## the reaction N2O* → NO* + N* on Ru(0001) precovered with 2.9 tmm per nm², 1.02 nm² cell, tmm: trimethylenemethane
harmonic transition-state theory on optB88-vdW//rev-vdW-DF2 results
remark: the same calculation in rev-vdW-DF2 missed its lab check on clean surfaces' barriers
log10 of the forward rate constant in s⁻¹ (200 °C): 11.0
log10 of the forward rate constant in s⁻¹ (300 °C): 11.3
log10 of the forward rate constant in s⁻¹ (400 °C): 11.6
log10 of the backward rate constant in s⁻¹ (300 °C, per site at unit coverages): -6.1
log10 of the reaction probability per collision from the gas (300 °C, if the layer doesn't block it): 0.0

## elementary step Mo(acac)3* → Mo(CH₃C(O)CC(CH₃)O)(acac)2* + H* on Mo(110) with 11.4 Si nm⁻² preadsorbed, 1.75 nm² cell, acac: acetylacetonate
harmonic transition-state theory on r²SCAN+rVV10//rev-vdW-DF2 results
remark: the same calculation in rev-vdW-DF2 missed its lab check on clean surfaces' barriers; may be too fast, as any rise to the separated fragments isn't counted
log10 of the forward rate constant in s⁻¹ (200 °C): 5.4
log10 of the forward rate constant in s⁻¹ (300 °C): 6.8
log10 of the forward rate constant in s⁻¹ (400 °C): 7.8
log10 of the reaction probability per collision from the gas (300 °C): 0.0